Calculated properties

When a (100)-oriented surface of GaAlP<sub>2</sub> (space group P-4m2) is calculated with r2SCAN+rVV10, the surface formation energy is 1.12 J m-2.

We ran r2SCAN on LaNiAl<sub>6</sub> (space group P4/mmm) and found that its cell volume per atom is 18.6 Å^3/atom.

We ran BEEF-vdW, on RPBE's structures on a (100)-oriented surface of Ni<sub>5</sub>RhIn<sub>3</sub>Ge<sub>3</sub> (space group Pmm2) and found that its ΔE<sub>ads</sub> of H* (DFT, BEEF-vdW) is -0.46 eV, its ΔE<sub>ads</sub> of S* (DFT, BEEF-vdW) is -1.33 eV and its E<sub>ads</sub>(H) − E<sub>ads</sub>(S) (BEEF-vdW) is 0.87 eV.

When LiCd2InS4 (space group Cm) is calculated with r2SCAN, the net magnetization is 0.00 μ_B/atom.

We ran DD-RSH-CAM with spin-orbit coupling on YbCl2 (space group Pbca) and found that its theoretical electronic band gap is 6.83 eV.

We ran HSE06 on GaAlO<sub>3</sub> (space group Pna2<sub>1</sub>) and found that its formation energy is -2.53 eV/atom.

We ran r2SCAN on a (111)-oriented surface of PbGe<sub>7</sub> (space group P-43m) and found that its surface formation energy is 0.94 J m-2.

We ran r2SCAN+rVV10 on CdZn<sub>4</sub>Se<sub>4</sub>S (space group I-4) and found that its bulk modulus B<sub>0</sub> is 67 GPa.